With DFT (r2SCAN), we obtain for Zr₅C₄O (Immm, orthorhombic) a ΔHf of -1.48 eV per atom.
With MACE-MPA-0 (machine-learned potential), we obtain for Zr₃PtPdNiSi₃ (P6̄2m, hexagonal) a ΔHf of -0.85 eV per atom.
Calculations on Hf₂Ga₃Si (Fddd, orthorhombic) with r²SCAN-L (remark: doubtful: it includes the strain energy of another functional's geometry) yield a ΔHf of -0.21 eV per atom.
Calculations on KGaSiS₄ (I4̄, tetragonal) with SCAN yield a ΔHf of -1.03 eV per atom.
With DFT-PBEsol, we obtain for Sc2CdGa2 (P4/mbm) a ΔHf of -0.56 eV per atom.
Calculations on Zr₃NbCN₂ (Imm2, orthorhombic) with DFT (r2SCAN) (remark: doubtful) yield a ΔHf of -1.31 eV per atom.
Calculations on Sc5SeS4 (Immm) with PET-OMAD-S (machine-learned potential) yield a ΔHf of -1.96 eV per atom.
With DFT-PBEsol, we obtain for Y₆Cu₂ZnAg₃ (I4mm, tetragonal) a ΔHf of -0.30 eV per atom.
Calculations on In₂NP (P3m1, trigonal) (12% unlike-species pairs, P3m1 ordering) with DFT (r2SCAN) yield a ΔHf of -0.08 eV per atom.
Calculations on Cd₂Zn₂SeTe₃ (Amm2, orthorhombic) with DFT-PBEsol yield a ΔHf of -0.42 eV per atom.
Calculations on Hf2NbTl (Cmcm) with optPBE-vdW (remark: doubtful: it includes the strain energy of another functional's geometry) yield a ΔHf of 0.07 eV per atom.
Calculations on UPd₅Al₂ (I4/mmm, tetragonal) with MACE-MPA-0 (machine-learned potential) yield a ΔHf of -0.69 eV per atom.
Calculations on HfTiFe3P2 (R3m) with DFT (r2SCAN) yield a ΔHf of -0.54 eV per atom.
Calculations on AgAuCdSiSe4 (I-4) with PET-OMat-S (machine-learned potential) yield a ΔHf of -0.30 eV per atom.
Calculations on Ir₂CoNiSi₂ (P3m1, trigonal) with DFT-PBEsol yield a ΔHf of -0.47 eV per atom.
Calculations on SrRhNiBiSb (P4/nmm, tetragonal) with DFT-PBEsol yield a ΔHf of -0.54 eV per atom.
With DFT (r2SCAN), we obtain for MoRh₃Al₂ (P4/mmm, tetragonal) a ΔHf of -0.81 eV per atom.
With DFT (r2SCAN), we obtain for SrCuGa (P6₃/mmc, hexagonal) a ΔHf of -0.28 eV per atom.
With rev-vdW-DF2, we obtain for PoPBr (P3m1, trigonal) a ΔHf of -0.18 eV per atom.
With rev-vdW-DF2, we obtain for CdAl₂SnO₆ (P3̄m1, trigonal) a ΔHf of -2.20 eV per atom.
Calculations on Ca4CdPb2 (R-3m) with N12 yield a ΔHf of -0.33 eV per atom.
Calculations on CuInSb (I4mm) with r²SCAN+D3(BJ) yield a ΔHf of 0.20 eV per atom.
Calculations on Ti₂RhAl₅ (C2/m, monoclinic) with DFT-PBEsol yield a ΔHf of -0.40 eV per atom.
Calculations on Ni4Cu3 (I4/mmm) with DFT-PBEsol yield a ΔHf of 0.02 eV per atom.
With r²SCAN+rVV10, we obtain for MoTlOCl₄ (C2, monoclinic) a ΔHf of -1.43 eV per atom.
With vdW-DF3-opt2, we obtain for Cd₂Hg₂SeTe₃ (P3m1, trigonal) a ΔHf of -0.23 eV per atom.
With rMS-RPBEl, we obtain for HfPdNiGa (F4̄3m, cubic) a ΔHf of -0.66 eV per atom.
Calculations on ScHf3C2Te2 (P-3m1) (P-3m1 order with 17% unlike pairs) with hybrid DFT (HSE06) (remark: doubtful: it includes the strain energy of another functional's geometry) yield a ΔHf of -1.01 eV per atom.
With RPA@r²SCAN, we obtain for K₂TaNbO₆ (Cm, monoclinic) a ΔHf of -2.79 eV per atom.
Calculations on Cs6BiSbSe6 (R3m) with PET-OMAD-S (machine-learned potential) yield a ΔHf of -0.92 eV per atom.
Calculations on In₂SnO (P6₃/mmc, hexagonal) with DFT-PBEsol yield a ΔHf of -0.49 eV per atom.
Calculations on Fe2Au6Li (C2/m) with MACE-MPA-0 (machine-learned potential) yield a ΔHf of -0.01 eV per atom.